When a Sn atom (in C4H13N2OSn; bonded to O and 2 N, and to 3 O of the surface) of the adsorbed product of the step O-Sn(NMe2)3* + H2O → O-Sn(NMe2)2(OH)* + HNMe2 (earlier: Sn(NMe2)4 binds at O-H and loses NMe2 as HNMe2) on OH-terminated amorphous InGaZnO4 (6.9 OH nm⁻²) (adsorption density 0.86 nm⁻²) is calculated with r²SCAN ΔSCF on r²SCAN+rVV10 geometries (remark: its lab check passed, but had no case like this; one small patch, and a learned potential made the glass; the surface is metastable, as it has a lower form; its calibration, in a metal, may not carry over; the product may have lower forms), the Sn 3d5/2 BE (vs. E_vac of the adsorbate-free surface, one-point calibration to experiment) is 490.78 eV.